First-principles data

LC-ωPBE-D3(BJ)/SMD//B3LYP-D4 gives the solution-phase reaction H<sub>3</sub>PO<sub>4</sub> + Ge(OH)<sub>3</sub>(OSiH<sub>3</sub>) → P(O)(OH)<sub>2</sub>(OGe(OH)<sub>3</sub>) + SiH<sub>3</sub>(OH) (solvent: water) (1 M undissociated species in pure water, implicit solvent only) (remark: checked against only a few measurements) a ΔG<sub>rxn</sub> at 25 °C of 7.1 kJ mol⁻¹.

ωB97X-D3(BJ) predicts that the transition state of the gas-phase reaction Si(CH3)2(N(CH3)2)2 + cyclo[OSiH2OSiH2] → Si(CH3)2(N(CH3)2)(OSiH2OSiH2N(CH3)2) (singlet path; second reactant: a molecular model of a siloxane ring of two Si; surface modeled: silica) has a breaking Si–N bond length of 1.99 Å, a Si-N Mayer bond order (breaking bond) of 0.59, a breaking Si–O bond length of 2.25 Å, a Si-O Mayer bond order (breaking bond) of 0.29, a length of the developing silicon–oxygen bond of 1.93 Å and a Mayer bond order between the bond-forming Si and O atoms of 0.57.

PBEsol predicts that a Nb-on-Al substitution (NbAl) in α-Al<sub>2</sub>O<sub>3</sub> (charge state +2) has an interatomic separation r(Nb-O) for the 3 O atoms closest to Nb of 1.89 Å, a Nb–O bond-stretching stiffness for each of the 3 O atoms closest to Nb of 17.9 eV/Å², a niobium–oxygen separation for the 4th to 6th closest neighbouring oxygen atoms of 2.05 Å and a Nb–O stretching force constant for the 4th to 6th nearest O atoms of 5.8 eV/Å².

LDA gives lutetium-doped wurtzite Al<sub>0.83</sub>Sc<sub>0.17</sub>N (12.5% of cation sites) (zero pressure, one Al<sub>34</sub>Sc<sub>8</sub>Lu<sub>6</sub>N<sub>48</sub> SQS) (remark: not checked against measurements) a lattice parameter a of 3.246 Å and a lattice parameter c of 4.966 Å.

PBEsol + non-self-consistent spin-orbit coupling on rescaled r2SCAN geometries predicts that a free-standing 0.65 nm thick (11-20) film of Pd2Si (P-62m) (10 atomic layers, unlike faces with the top one Pd-terminated and cut 0.44 Å above the next Pd layer) has a density of states at the Fermi level of 0.334 states/(eV atom).

r2SCAN+rVV10 gives O<sub>3</sub> adsorbed on silanol-terminated α-quartz SiO<sub>2</sub>(0001), 9.7 geminal Si–OH nm⁻² (undissociated, 0.70 molecules/nm²) (remark: this method missed its lab check) an adsorption energy, defined as E(adsorbate/surface) − E(surface) − E(free adsorbate) of -0.27 eV.

optB88-vdW//rev-vdW-DF2 gives CH<sub>3</sub>NCHO* → CH<sub>3</sub>NCO* + H* on Cu(111) (remark: not checked against measurements) a ΔE<sub>rxn</sub> (species adsorbed separately) of 0.94 eV.

r2SCAN+rVV10 gives an O DB (two Hf backbonds) + H near the a-HfO<sub>2</sub>/ML-WSe<sub>2</sub> interface (1.0 Å deep in a-HfO<sub>2</sub>, measured from interface 2) (remark: one site in one model; a lower structure may be missing; not checked against measurements) a binding energy (positive if bound) relative to interstitial H 5.3 Å into the amorphous HfO2 (Fermi level at the VBM of monolayer WSe2) of 1.01 eV, a binding energy (positive if bound) relative to interstitial H 5.3 Å into the amorphous HfO2 (Fermi level at mid-gap of monolayer WSe2) of 1.01 eV and a binding energy (positive if bound) relative to interstitial H 5.3 Å into the amorphous HfO2 (Fermi level at the CBM of monolayer WSe2) of 0.77 eV.

HSE06 + one-dimensional multiphonon theory gives a Ni-on-Si substitution (NiSi) in 4H-SiC (P6<sub>3</sub>mc, No. 186) (at a hexagonal (h) Si lattice site, total spin moment 2 μB in the 0 charge state and 3 μB in the -1 charge state) (remark: from an extrapolated curve; other routes probably dominate; such values missed their lab check badly, and real capture can be far faster) a direct multiphonon hole capture cross-section at 300 K, charge state -1 of 3.5e-15 cm², a direct multiphonon hole capture cross-section at 150 K, charge state -1 of 5.6e-15 cm², a direct multiphonon hole capture cross-section at 450 K, charge state -1 of 3.5e-15 cm², a hole trapping coefficient at 300 K via direct multiphonon emission, trap charge state -1 prior to capture of 3.2e-08 cm³/s and a thermal activation energy of σ<sub>p</sub> near 300 K, hole capture by the defect in charge state -1 of -0.01 eV.

r2SCAN with HSE06 band edges + a hydrogenic model with r2SCAN's band mass gives a Si-on-O substitution (SiO) in tetragonal BaTiO<sub>3</sub> (at the 1b Wyckoff position with 2 Ti nearest neighbours, average distance 2.05 Å) (remark: the perfect host is probably unstable at 0 K; the host's gap is unsure) a double donor level (2+/+) above E<sub>v</sub> of 3.30 eV, a double donor level (2+/+) below E<sub>c</sub> of 0.00 eV, a donor level (+/0) above E<sub>v</sub> of 3.31 eV and a donor ionization energy (+/0) of 0.00 eV.

r2SCAN-D4//ωB97X-D3(BJ) predicts that the gas-phase dissociative electron attachment e⁻ + SbH2(vinyl) → SbH(vinyl)⁻ + H (remark: not checked against measurements) has a reaction threshold energy from thermochemistry at 0 K of 1.33 eV.

HSE06-D3(BJ)//r2SCAN+rVV10 with a ωB97M-V cluster correction predicts that the etch step (*Si)SiHF2 + HCl(g) → *SiH + SiHClF2(g) (HCl breaking the last Si-Si back bond) on Si(111):H (1 H per top Si) (simulation cell of 1.15 nm²) (remark: not checked against measurements) has an adsorption energy of the pre-reaction complex (negative if exothermic) of -0.20 eV, a relative energy of the separated products (separated reactants = 0) of -0.83 eV, a reaction energy before product desorption (relative to isolated reactants) of -1.06 eV and a desorption energy of the gas-phase product of 0.23 eV.